DFT results

Y2Co5P2 in P4/mmm, +1.5% biaxial strain in the (001) plane by r2SCAN => N(E) within ~0.2 eV of EF 0.607 states/eV per atom, spin polarization around the Fermi energy 11.51 %, largest local spin magnetic moment μ_spin 1.479 Bohr magnetons
FeSbSc in P63mc, #186 by AM05+SOC => N(E) within ~0.2 eV of EF 0.947 states/eV per atom, largest local spin magnetic moment μ_spin 1.487 Bohr magnetons, maximum absolute local orbital moment 0.076 Bohr magnetons
Ti (titanium) in R-3m, #166, +1.6% uniaxial strain along [1-100] by r2SCAN => N(E) within ~0.2 eV of EF 1.110 states/eV per atom, average band velocity magnitude at EF 2.949 10⁵ m/s, strain energy 1.563 meV/atom, σ_uniaxial (tensile > 0) 1.961 GPa
Sn2Se3 in R-3m by LDA => N(E) within ~0.2 eV of EF 0.163 states/eV per atom
NY5 in R-3m, #166, -2.25% uniaxial strain along [1-100], other dimensions held by PBEsol => N(E) within ~0.2 eV of EF 1.010 states/eV per atom, strain energy 4.727 meV/atom, σ_uniaxial (tensile > 0) -2.700 GPa
IrPb in P63/mmc, #194 by r²SCAN+rVV10 => N(E) within ~0.2 eV of EF 0.430 states/eV per atom, average band velocity magnitude at EF 6.933 10⁵ m/s
Ni5Au2Sb in I4/mmm by LDA => N(E) within ~0.2 eV of EF 0.701 states/eV per atom
Ag3Al2Sr in P6/mmm, #191, +3% uniaxial strain along [0001] by HLE17 => N(E) within ~0.2 eV of EF 0.474 states/eV per atom
Ba2CoO6U in Fm-3m, #225 by r2SCAN (remark: doubtful) => N(E) within ~0.2 eV of EF 0.609 states/eV per atom, spin polarization around the Fermi energy -99.12 %
CuMoFe2Pt4 in P4/mmm, -0.75% biaxial strain in the (001) plane by vdW-DF-cx => N(E) within ~0.2 eV of EF 0.666 states/eV per atom, spin polarization around the Fermi energy -9.71 %, largest local spin magnetic moment μ_spin 2.829 Bohr magnetons
Hg2Pb2SnTe5 in R3m, #160 by vdW-DF2 => N(E) within ~0.2 eV of EF 0.229 states/eV per atom
Bi2CeNi2Y in P-4m2, #115 by v2-sregTM => N(E) within ~0.2 eV of EF 0.500 states/eV per atom, spin polarization around the Fermi energy 69.02 %, largest local spin magnetic moment μ_spin 0.804 Bohr magnetons
Hg2Mg2Sr in I4/mmm, #139 by BLYP => N(E) within ~0.2 eV of EF 0.582 states/eV per atom
Fe3GaN in Cmcm, #63, +1.5% biaxial strain in the (001) plane by LDA (VWN) => N(E) within ~0.2 eV of EF 0.921 states/eV per atom, spin polarization around the Fermi energy -53.77 %, largest local spin magnetic moment μ_spin 1.737 Bohr magnetons
MnMoV6 in Cmmm, #65 by PBEsol => N(E) within ~0.2 eV of EF 1.066 states/eV per atom
MoN (molybdenum mononitride) in P63/mmc, #194, +1.5% shear strain between [0001] and [11-20] by r²SCAN+SOC => N(E) within ~0.2 eV of EF 0.361 states/eV per atom, strain energy 1.621 meV/atom, τ 3.485 GPa
GeSU in I4/mmm, #139 by LDA+SOC => N(E) within ~0.2 eV of EF 1.598 states/eV per atom, largest local spin magnetic moment μ_spin 0.979 Bohr magnetons, maximum absolute local orbital moment 1.482 Bohr magnetons [experiment: GeSU (ZrSiS type, P4/nmm): ordered moment 1.3 μB (for U)]
BGaZr2 in R-3m, #166, -0.5% biaxial strain in the (11-20) plane by optB88-vdW => N(E) within ~0.2 eV of EF 0.483 states/eV per atom, average band velocity magnitude at EF 4.510 10⁵ m/s
ordered Ga2SSe1.5Te0.5 in Pm, #6 by PBEsol+D3(BJ)+SOC => N(E) within ~0.2 eV of EF 0.127 states/eV per atom
Rh2Al2Si in P-3m1 by LDA => N(E) within ~0.2 eV of EF 0.394 states/eV per atom
Ag6Au2Mn in P-1, #2, -1% uniaxial strain along [100] by HSE06 => N(E) within ~0.2 eV of EF 0.253 states/eV per atom, spin polarization around the Fermi energy -7.00 %, largest local spin magnetic moment μ_spin 4.545 Bohr magnetons
Mo2Co5Rh in Amm2, +3% biaxial strain in the (010) plane, other dimensions held by HSE06 => N(E) within ~0.2 eV of EF 0.470 states/eV per atom, spin polarization around the Fermi energy 11.31 %, largest local spin magnetic moment μ_spin 1.937 Bohr magnetons
NbTiMoS6 in P3m1, +2% biaxial strain in the (0001) plane, other dimensions held by HSE06+D3(BJ) => N(E) within ~0.2 eV of EF 0.271 states/eV per atom, strain energy 12.07 meV/atom, average of the two in-plane principal stresses (tension taken as positive) 5.242 GPa
Cu2PdSn4 in R-3m, #166 by PBEsol => N(E) within ~0.2 eV of EF 0.376 states/eV per atom
GaPW in C2, #5, +4.5% biaxial strain in the (001) plane, other dimensions held by WC => N(E) within ~0.2 eV of EF 0.329 states/eV per atom
ordered W1.5Mo0.5Si in Fmm2, #42, +2% uniaxial strain along [100], other dimensions held by r2SCAN => N(E) within ~0.2 eV of EF 0.600 states/eV per atom, strain energy 7.626 meV/atom, σ_uniaxial (tensile > 0) 8.272 GPa
InSr in R-3m, #166, started as CuPt type by MS1 => N(E) within ~0.2 eV of EF 0.920 states/eV per atom, average band velocity magnitude at EF 5.058 10⁵ m/s, total-energy difference E − E_R-3m 155.8 meV/atom
Nb2MoSiGe5 in C2 by MVS => N(E) within ~0.2 eV of EF 0.296 states/eV per atom
InMgNiPt in F-43m, #216, at 8 GPa by revTPSS => N(E) within ~0.2 eV of EF 0.491 states/eV per atom, average band velocity magnitude at EF 6.882 10⁵ m/s
AlCoSc2 in P4/mmm, #123, on the lattice of Sc2CoIn by LDA => N(E) within ~0.2 eV of EF 0.749 states/eV per atom, average band velocity magnitude at EF 3.399 10⁵ m/s, largest local spin magnetic moment μ_spin 0.000 Bohr magnetons
FeIr2PdTi2Tl2 in P-4m2, #115, on the lattice of Ti2FeIr2PdAl2 by TM => N(E) within ~0.2 eV of EF 0.492 states/eV per atom, spin polarization around the Fermi energy 34.45 %, largest local spin magnetic moment μ_spin 1.025 Bohr magnetons
Au6MnTa in C2/m, #12 by r²SCAN+rVV10 => N(E) within ~0.2 eV of EF 0.397 states/eV per atom, spin polarization around the Fermi energy -12.93 %, largest local spin magnetic moment μ_spin 4.417 Bohr magnetons